{"compound": "monoclinic ScKF4", "space_group": "C2/m", "method": "r2SCAN", "electrons per atom (filled shells, K 3p)": 6.0, "band centre from the valence band top (filled shells, K 3p) [eV]": -9.03, "electrons per atom (filled shells, Sc 3d)": 1.0, "band centre from the valence band top (filled shells, Sc 3d) [eV]": -1.96, "electrons per atom (filled shells, F 2p)": 5.6, "band centre from the valence band top (filled shells, F 2p) [eV]": -1.13}
{"compound": "orthorhombic AuHfSi", "space_group": "Cmcm", "method": "r2SCAN", "electrons per atom (filled shells, Hf 5d)": 3.3, "band centre from the Fermi level (filled shells, Hf 5d) [eV]": -3.20, "electrons per atom (filled shells, Au 5d)": 9.6, "band centre from the Fermi level (filled shells, Au 5d) [eV]": -5.36, "electrons per atom (filled shells, Si 3p)": 2.9, "band centre from the Fermi level (filled shells, Si 3p) [eV]": -4.90}
{"compound": "Y3SeBr7", "space_group": "P3m1", "method": "r2SCAN+rVV10", "electrons per atom (filled shells, Y 4d)": 1.7, "electrons per atom (filled shells, Se 4p)": 4.6, "band centre from the valence band top (filled shells, Se 4p) [eV]": -0.57, "electrons per atom (filled shells, Br 4p)": 5.4, "band centre from the valence band top (filled shells, Br 4p) [eV]": -1.77}
{"compound": "Mn2Ti3V(PO4)6", "space_group": "P1", "method": "r2SCAN+U", "electrons per atom (filled shells, P 3p)": 1.0, "band centre from the valence band top (filled shells, P 3p) [eV]": -7.67, "electrons per atom (filled shells, O 2p)": 5.0, "band centre from the valence band top (filled shells, O 2p) [eV]": -5.44}
{"compound": "monoclinic Pd2Ca6O", "space_group": "P2_1/c", "method": "r2SCAN", "electrons per atom (filled shells, Pd 4d)": 9.7, "band centre from the Fermi level (filled shells, Pd 4d) [eV]": -2.97, "electrons per atom (filled shells, O 2p)": 5.5, "band centre from the Fermi level (filled shells, O 2p) [eV]": -4.80}
{"compound": "La2Pt3Al4Si2", "space_group": "Cmmm", "method": "r2SCAN", "electrons per atom (filled shells, La 5d)": 2.1, "band centre from the Fermi level (filled shells, La 5d) [eV]": -2.60, "electrons per atom (filled shells, La 4f)": 0.2, "band centre from the Fermi level (filled shells, La 4f) [eV]": -1.99, "electrons per atom (filled shells, Pt 5d)": 9.0, "band centre from the Fermi level (filled shells, Pt 5d) [eV]": -4.00}
{"compound": "monoclinic Sc2Ag2CeS6", "space_group": "C2/m", "method": "r2SCAN", "electrons per atom (filled shells, Ag 4d)": 9.8, "band centre from the valence band top (filled shells, Ag 4d) [eV]": -3.20, "electrons per atom (filled shells, Ce 5d)": 2.2, "electrons per atom (filled shells, Ce 4f)": 1.0, "band centre from the valence band top (filled shells, Ce 4f) [eV]": -1.05, "electrons per atom (filled shells, Sc 3d)": 1.6}
{"compound": "Ta3NbC4", "space_group": "Cmmm", "method": "r2SCAN", "electrons per atom (filled shells, Ta 5d)": 3.7, "electrons per atom (filled shells, Nb 4d)": 3.9, "electrons per atom (filled shells, C 2p)": 3.4, "band centre from the Fermi level (filled shells, C 2p) [eV]": -4.91}
{"compound": "orthorhombic FeMnRb2Cl6", "space_group": "Immm", "method": "r2SCAN+U+rVV10", "electrons per atom (filled shells, Rb 4p)": 6.0, "band centre from the valence band top (filled shells, Rb 4p) [eV]": -9.54, "electrons per atom (filled shells, Mn 3d)": 5.2, "band centre from the valence band top (filled shells, Mn 3d) [eV]": -3.11, "electrons per atom (filled shells, Fe 3d)": 6.2, "band centre from the valence band top (filled shells, Fe 3d) [eV]": -3.57}
{"compound": "triclinic Ti6Bi7CaO24", "space_group": "P1", "method": "r2SCAN", "electrons per atom (filled shells, O 2p)": 4.9, "band centre from the valence band top (filled shells, O 2p) [eV]": -2.80}
{"compound": "La2Fe2S5", "space_group": "Cmc21", "method": "r2SCAN", "electrons per atom (filled shells, La 5d)": 1.8, "electrons per atom (filled shells, La 4f)": 0.2, "band centre from the valence band top (filled shells, La 4f) [eV]": -2.35, "electrons per atom (filled shells, Fe 3d)": 6.4, "band centre from the valence band top (filled shells, Fe 3d) [eV]": -3.39, "electrons per atom (filled shells, S 3p)": 4.8}
{"compound": "monoclinic NpAg2Tl2Se4", "space_group": "C2/m", "method": "r2SCAN+rVV10", "electrons per atom (filled shells, Np 5f)": 4.0, "band centre from the valence band top (filled shells, Np 5f) [eV]": -0.97, "electrons per atom (filled shells, Se 4p)": 4.5, "band centre from the valence band top (filled shells, Se 4p) [eV]": -2.33}